Computed values

CuCrF6 (space group P2/c); r²SCAN+U; largest atomic moment 2.22 μB; magnetisation 0.00 T
MnPdF₄ (space group Cmmm, orthorhombic); HSE06; largest atomic moment 4.24 μB; magnetisation 0.42 T
HfMn₆GaGe₅ (space group P6mm, hexagonal); r2SCAN; largest atomic moment 2.46 μB; magnetisation 0.00 T; size of the spin polarisation at Fermi level 0.0 %; lead of parallel spins over the best other order -18 meV per magnetic atom
Ba₂ZnIrO₆ (space group Fm3̄m, cubic); r2SCAN; largest atomic moment 1.12 μB; magnetisation 0.00 T; lead of parallel spins over the best other order -51 meV per magnetic atom
Cr₂F₉ (space group P1, triclinic); r²SCAN+U (remark: the magnetic order is undecided); largest atomic moment 1.24 μB; magnetisation 0.26 T; size of the spin polarisation at Fermi level 100 %; lead of parallel spins over the best other order 3 meV per magnetic atom
Na2MnF6 (space group P-31m); r²SCAN+U+rVV10 (remark: the magnetic order is undecided); largest atomic moment 2.50 μB; magnetisation 0.32 T; lead of parallel spins over the best other order 0.0 meV per magnetic atom
U3P2S4 (space group Pmmn); r2SCAN (remark: the magnetic order is undecided); largest atomic moment 2.32 μB; magnetisation 0.49 T; size of the spin polarisation at Fermi level 85 %; lead of parallel spins over the best other order 2 meV per magnetic atom
KCuGaO₃ (space group C2/c, monoclinic); r2SCAN; largest atomic moment 0.56 μB; magnetisation 0.00 T; lead of parallel spins over the best other order -83.2 meV per magnetic atom
MnCuP (space group Pnma); r2SCAN; largest atomic moment 3.81 μB; magnetisation 0.00 T; size of the spin polarisation at Fermi level 0.0 %; lead of parallel spins over the best other order -310 meV per magnetic atom
Cs2V2HF5 (space group Amm2); HSE06; largest atomic moment 1.99 μB; magnetisation 0.00 T; lead of parallel spins over the best other order -155 meV per magnetic atom
L21 Ni₂MnSi; r2SCAN; largest atomic moment 3.58 μB; magnetisation 1.10 T; size of the spin polarisation at Fermi level 23 %; lead of parallel spins over the best other order 72 meV per magnetic atom
GdIr₂B₂ (space group Fddd, orthorhombic); PBE; largest atomic moment 6.91 μB; magnetisation 0.00 T; size of the spin polarisation at Fermi level 0.0 %; lead of parallel spins over the best other order -1 meV per magnetic atom
Cu₃CoO₄ (space group Pmma, orthorhombic); r²SCAN+U; largest atomic moment 2.55 μB; magnetisation 0.00 T; lead of parallel spins over the best other order -96 meV per magnetic atom
NaGdO₂ (space group R3̄m, rhombohedral); PBE; largest atomic moment 6.79 μB; magnetisation 0.00 T; lead of parallel spins over the best other order -9 meV per magnetic atom
La₂NiAlO₆ (space group C2/m, monoclinic); r²SCAN+U; largest atomic moment 1.03 μB; magnetisation 0.10 T
CuMnO(PO₄) (space group C2/c, monoclinic); r2SCAN; largest atomic moment 3.30 μB; magnetisation 0.40 T; lead of parallel spins over the best other order -25.5 meV per magnetic atom